Calculated properties

Crystal & Space group & Case & Theory & Remark & Result \\
\hline
Al8 Mo3 & C2/m & Mo_i, β = 101° & RPBE + transition-state theory with r2SCAN vibrations & the same calculation in r2SCAN missed its lab check on diffusion in compounds; its lowest form is Mo on Al's site plus Al interstitial; a lower path may exist & log10 of the defect's own diffusion coefficient in cm²/s at 300 °C (along b) -9.8 \\
silicon vacancy on the silicon-terminated (101) face of LaSi2 in the ThSi2 structure & - & ideal truncation of the bulk crystal & PBEsol + transition-state theory with r2SCAN vibrations & the same calculation in r2SCAN missed its lab check on pure metals' adatoms; its lowest form is 2 × Si vacancy plus Si adatom; a lower path may exist; a lower form of the defect may exist; may not be converged with the cell's size; another, rearranged cut of this plane is lower; this ideal face wouldn't be stable in equilibrium & log10 of the defect's own diffusion coefficient in cm²/s at 300 °C (across [010]) -22.4 \\
single molybdenum atom adsorbed on the Mo/Si-terminated (110) facet of C11b-structured MoSi2 & - & ideal truncation of the bulk crystal & PBEsol + transition-state theory with r2SCAN vibrations & the same calculation in r2SCAN missed its lab check on pure metals' adatoms; its lowest form is Mo on Si's site plus Si adatom; this ideal face wouldn't be stable in equilibrium & log10 of the defect's own diffusion coefficient in cm²/s at 300 °C (along [-110]) -17.9 \\
WSi2 (tungsten disilicide) & I4/mmm & complex of one W atom on an Si site and one Si vacancy & PBEsol + transition-state theory with r2SCAN vibrations & the same calculation in r2SCAN missed its lab check on diffusion in compounds; a lower path may exist & log10 of the defect's own diffusion coefficient in cm²/s at 300 °C (along c) -29.3 \\